DFT results

Compound; System; Functional; Remark; Result
Si(100)-(2×1), with one H on each dimer atom; "etch step H2O2(g) → H2O (near the surface, with no covalent bond to it) + O (on its neighbour Si and a further Si), with the surface's Si-Si parted (the first reaction of H2O2 near the Si-Si back bond of (*Ge)(*Si)(*SiH)SiH; Ge in place of one of the site's Si neighbours), 1.18 nm² cell"; HSE06-D3(BJ)//r2SCAN+rVV10; not checked against measurements; "adsorption energy before reaction (negative if bound) -0.25 eV; reaction energy (from the separated reactants to the product) -4.78 eV"
α-cristobalite SiO2(101) with 4.9 single silanols per nm²; "reaction O-SiH(NMe2)2* + OH → O-Si(NMe2)2(OH)* + H (ligand's substitution by a radical; following O-H* + SiH(NMe2)3 → O-SiH(NMe2)2* + HNMe2; the grafted Si is bonded to one O of the surface), 1.63 nm² cell"; ωB97M-V//r2SCAN+rVV10 with a CCSD(T) cluster correction; "not checked against measurements; the surface has already gained unpaired spins"; adsorption energy before reaction (negative if bound) -1.37 eV